Computed values

At the harmonic transition-state theory on optB88-vdW//rev-vdW-DF2 level, the reaction CH3CH2CH* → CH3CH2C* + H* on Al-terminated D023-ZrAl3(110) (remark: the same calculation in rev-vdW-DF2 missed its lab check on barriers) shows a 200 °C forward rate constant, log10(k/s⁻¹) of 2.2, a 300 °C forward rate constant, log10(k/s⁻¹) of 4.1, a 400 °C forward rate constant, log10(k/s⁻¹) of 5.5 and a log10(k_rev/s⁻¹) at 300 °C, per site at unit coverages of 7.5.
At the DD-r²SCAN level, a Si-for-B substitution (Si_B) in c-boron nitride (spin magnetic moments of 1 and 0 μB in charge states 0 and -1, respectively) (remark: one charge is never the lowest (negative U)) shows an acceptor ionization energy (-/0) of 6.00 eV and a (-/0) thermodynamic transition level below the conduction band edge of 0.68 eV.
According to LDA on r²SCAN+rVV10 geometries, a shorted capacitor of polar (Pca21) ZrO2 (001) between W(110) electrodes (8 cation planes thick, bcc W strained to fit the film, abrupt single-domain model, polarization counted from cubic fluorite, with 1 O added for each outermost cation at its top interface, at the top electrode) (remark: the same calculation in r2SCAN+rVV10 missed its lab check; includes any change in the interface's bonding) has an electron barrier change ΔΦn upon polarization switching (away from the electrode minus toward it) of 0.53 eV.
At the DD-PBE0 on HSE06 geometries level, the vacancy-Si pair (V_O–Si_Hf) in ordered Hf0.5Zr0.5O2 (space group Pc, #7) (polar orthorhombic phase, Hf and Zr in alternate (001) planes, charge +1, spin 1/2, on the O site with 2 Hf and 2 Zr at a mean 2.19 Å, about C1 symmetry, nucleus: Zr with 6 O at 2.04 to 2.26 Å, 3.49 Å from the atom with the most spin) (remark: hardly checked against measurements for such a metal; this charge is never the stable one; the orbital term is left out, and may be large; the isotropic part lacks core polarization) shows an anisotropic component (A∥ − A_iso)/2 of the ⁹¹Zr hyperfine tensor of -13.2 MHz.
At the optB86b-vdW on r²SCAN geometries level, Ca migration by the vacancy mechanism in NiAl (space group Pm-3m) (starting from Ca on Ni's site and a vacancy of Ni, whose lowest pair has Ca moved to Al's site) (remark: not checked against measurements; an upper bound; activation energies built on it missed their lab check) shows a barrier to long-range 3D migration of 2.52 eV and a maximum saddle-point energy of the dopant-moving jumps, with the lowest dopant–vacancy pair as zero of 0.63 eV.
At the ωB97M-V/SMD//B3LYP-D4 with no outer waters level, the [Mo(H3SiO4)(OH)3(H2O)] species in an aqueous medium (trigonal bipyramidal, triplet, ligand bound by 1 O, protonated at O ×3; ligand, in any protonation state: silicate) shows an energy of the highest occupied molecular orbital of -8.299 eV, an E_LUMO (possibly a diffuse state) of 0.515 eV, an implicit-solvent free energy of solvation of -165.9 kJ mol⁻¹ and a total dipole moment of 7.07 D.
According to transition-state theory on r²SCAN+rVV10, a single Bi adatom on Ta(100) (remark: this method missed its lab check on barriers) has a Γ_hop per path in the easiest direction at 25 °C of 4.6e-18 s⁻¹, a Γ_hop per path in the easiest direction at 100 °C of 4.6e-12 s⁻¹, a Γ_hop per path in the easiest direction at 250 °C of 3.2e-05 s⁻¹ and a Γ_hop per path in the easiest direction at 400 °C of 0.20 s⁻¹.
According to r²SCAN with semicore states, an In atom (bonded to 6 O at 2.08 to 2.52 Å) in amorphous In-Ga-Zn oxide (In:Ga:Zn = 3:1:1) (defect-free, quenched sample 8) (remark: such values missed their lab check, which had only other elements; a learned potential made the glass) has an indium-115 quadrupolar coupling C_Q of 212 MHz.
At the r²SCAN level, one additional Ni atom in an amorphous SiOₓ network with x = 1.75 (EF = Eg/2 above the VBM) (remark: not checked against measurements; the glass is a bond-switching model) shows a stable charge state q of 0.00 e.
At the r²SCAN ΔSCF on r²SCAN+rVV10 geometries level, a C atom (bonded to H, O and 2 C) of intact adsorbed iPrOH on clean β-Ga2O3(010) slab (at a coverage of 0.73/nm²) (remark: its lab check passed, but had no case like this; the surface is metastable, as it has a lower form) shows a C 1s core-level binding energy (CLBE, from the surface's pre-adsorption vacuum level, aligned to one measured peak) of 292.64 eV.
At the rev-vdW-DF2 level, an ordered monolayer of the thiol C10H5F17S (R-SH → RS* + ½ H2, R = 1H,1H,2H,2H-perfluorodecyl) on bare Nb(110) substrate (remark: not checked against measurements; a small difference, which magnifies errors) shows a ΔE_rxn per additional molecule for a coverage change from 2.61 to 3.26 nm⁻² (exothermic if negative) of -3.2 eV and a ΔE_rxn per additional molecule for a coverage change from 3.26 to 3.72 nm⁻² (exothermic if negative) of -3.0 eV.
At the HSE level, an O vacancy near the interface of monoclinic ZrO2(001) on amorphous SiO2 (0.8 Å into the monoclinic ZrO2 from interface 2, at a site bonded to 2 Zr) (remark: one site in one model; this method missed its lab check; includes rebonding) shows an optical level for charge +1 to 0, above the valence-band maximum of monoclinic ZrO2 of 5.32 eV, a relaxation energy after the vertical transition from charge +1 to 0 of 0.94 eV, an optical level for charge 0 to +1, above the valence-band maximum of monoclinic ZrO2 of 3.01 eV, a relaxation energy after the vertical transition from charge 0 to +1 of 1.37 eV and an offset ΔQ of the potential energy minima in the configuration coordinate diagram, +1/0 of 5.2 amu^½ Å.